DFT results

[harmonic transition-state theory on rev-vdW-DF2] Ru(10-15): CCHCHCHCHC* → 2 CHCHC* (remark: this method missed its lab check on barriers): log10 of the rate constant of the forward reaction in s⁻¹ at 200 °C = 5.8, log10 of the rate constant of the forward reaction in s⁻¹ at 300 °C = 7.1, log10 of the rate constant of the forward reaction in s⁻¹ at 400 °C = 8.0, base-10 logarithm of the per-site reverse rate constant in s⁻¹ at 300 °C and unit coverages = 5.2